Calculated properties

Cu2 Ga3 Hf1 (space group Cmmm, orthorhombic) | r2SCAN meta-GGA | mean Bader basin volume (Hf): 14.3 Å³ | mean Bader basin volume (Cu): 13.7 Å³ | mean Bader basin volume (Ga): 16.0 Å³
Cr1 Hf1 Zn4 (space group F-43m, cubic) | r2SCAN meta-GGA | mean Bader basin volume (Hf): 15.6 Å³ | mean Bader basin volume (Cr): 14.8 Å³ | mean Bader basin volume (Zn): 14.8 Å³
C15 TiCr<sub>2</sub> | r2SCAN meta-GGA | mean Bader basin volume (Ti): 10.4 Å³ | mean Bader basin volume (Cr): 14.7 Å³
Na1 Np1 O6 Pb2 (space group P2<sub>1</sub>/c, monoclinic) | r2SCAN meta-GGA | mean Bader basin volume (Na): 8.5 Å³ | mean Bader basin volume (Pb): 22.4 Å³ | mean Bader basin volume (Np): 13.1 Å³ | mean Bader basin volume (O): 15.1 Å³
Br6 Na1 Tl1 U1 (space group P-31c, trigonal) | r²SCAN+U | mean Bader basin volume (Na): 9.8 Å³ | mean Bader basin volume (Tl): 34.5 Å³ | mean Bader basin volume (U): 20.3 Å³ | mean Bader basin volume (Br): 43.6 Å³
Mg3WN4 (space group Pmn21) | r2SCAN meta-GGA | mean Bader basin volume (Mg): 5.3 Å³ | mean Bader basin volume (W): 11.8 Å³ | mean Bader basin volume (N): 18.8 Å³
La1 P2 Se6 Tl1 (space group P2<sub>1</sub>/c, monoclinic) | r²SCAN+rVV10 | mean Bader basin volume (Tl): 30.3 Å³ | mean Bader basin volume (La): 22.0 Å³ | mean Bader basin volume (P): 14.6 Å³ | mean Bader basin volume (Se): 31.1 Å³
Ga1 La8 Sb5 (space group I-4, tetragonal) | r²SCAN+rVV10 | mean Bader basin volume (La): 25.8 Å³ | mean Bader basin volume (Ga): 35.9 Å³ | mean Bader basin volume (Sb): 41.3 Å³
Co3 O16 P4 Sb1 (space group Pm, monoclinic) | r²SCAN+U | mean Bader basin volume (Co): 9.1 Å³ | mean Bader basin volume (Sb): 9.3 Å³ | mean Bader basin volume (P): 2.8 Å³ | mean Bader basin volume (O): 14.2 Å³
Ga3 La2 Pt4 Sn1 (space group P-4m2, tetragonal) | r2SCAN meta-GGA | mean Bader basin volume (La): 21.4 Å³ | mean Bader basin volume (Pt): 24.6 Å³ | mean Bader basin volume (Ga): 14.2 Å³ | mean Bader basin volume (Sn): 19.0 Å³
Ti3InN (space group C2/m) | r2SCAN meta-GGA | mean Bader basin volume (Ti): 12.7 Å³ | mean Bader basin volume (In): 25.2 Å³ | mean Bader basin volume (N): 11.7 Å³
Ge1 Mn1 Ru2 (space group P4/mmm, tetragonal) | r2SCAN meta-GGA | mean Bader basin volume (Ru): 15.7 Å³ | mean Bader basin volume (Mn): 9.7 Å³ | mean Bader basin volume (Ge): 12.2 Å³
Ca1 Li2 S4 Th1 (space group P2/m, monoclinic) | r2SCAN meta-GGA | mean Bader basin volume (Li): 4.1 Å³ | mean Bader basin volume (Ca): 13.1 Å³ | mean Bader basin volume (Th): 20.4 Å³ | mean Bader basin volume (S): 33.1 Å³
PdCu6Zn2 (space group Immm) | r2SCAN meta-GGA | mean Bader basin volume (Pd): 15.4 Å³ | mean Bader basin volume (Cu): 11.9 Å³ | mean Bader basin volume (Zn): 12.0 Å³
Cs4 F2 H3 K1 (space group Immm, orthorhombic) | r²SCAN+rVV10 | mean Bader basin volume (Cs): 38.0 Å³ | mean Bader basin volume (K): 22.3 Å³ | mean Bader basin volume (H): 17.9 Å³ | mean Bader basin volume (F): 19.0 Å³
As2 Rh1 Y6 (space group P-62m, hexagonal) | r²SCAN+rVV10 | mean Bader basin volume (Y): 19.3 Å³ | mean Bader basin volume (Rh): 37.9 Å³ | mean Bader basin volume (As): 34.8 Å³
Ga1 Hf4 Pt1 (space group P4/mcc, tetragonal) | r2SCAN meta-GGA | mean Bader basin volume (Hf): 18.3 Å³ | mean Bader basin volume (Pt): 23.6 Å³ | mean Bader basin volume (Ga): 21.5 Å³
Ga1 Hf3 Mn8 (space group P3m1, trigonal) | r2SCAN meta-GGA | mean Bader basin volume (Hf): 15.3 Å³ | mean Bader basin volume (Mn): 15.0 Å³ | mean Bader basin volume (Ga): 17.6 Å³
Ca1 Pt2 Y3 (space group Pmc2<sub>1</sub>, orthorhombic) | r2SCAN meta-GGA | mean Bader basin volume (Ca): 15.3 Å³ | mean Bader basin volume (Y): 18.0 Å³ | mean Bader basin volume (Pt): 41.7 Å³
Gd1 Hg1 Ni2 (space group Pmma, orthorhombic) | r2SCAN meta-GGA | mean Bader basin volume (Gd): 17.5 Å³ | mean Bader basin volume (Ni): 13.3 Å³ | mean Bader basin volume (Hg): 25.7 Å³
Ni6 Pt3 Rh1 (space group P2<sub>1</sub>/m, monoclinic) | r2SCAN meta-GGA | mean Bader basin volume (Ni): 10.2 Å³ | mean Bader basin volume (Rh): 14.3 Å³ | mean Bader basin volume (Pt): 16.7 Å³
Au1 Ge4 Rh3 (space group Pm, monoclinic) | r2SCAN meta-GGA | mean Bader basin volume (Rh): 16.7 Å³ | mean Bader basin volume (Au): 19.8 Å³ | mean Bader basin volume (Ge): 14.3 Å³
Ga3 La2 Zn1 (space group Fmmm, orthorhombic) | r2SCAN meta-GGA | mean Bader basin volume (La): 24.4 Å³ | mean Bader basin volume (Zn): 21.4 Å³ | mean Bader basin volume (Ga): 24.5 Å³
As3 In3 La10 (space group P-62m, hexagonal) | r2SCAN meta-GGA | mean Bader basin volume (La): 28.2 Å³ | mean Bader basin volume (In): 39.6 Å³ | mean Bader basin volume (As): 34.7 Å³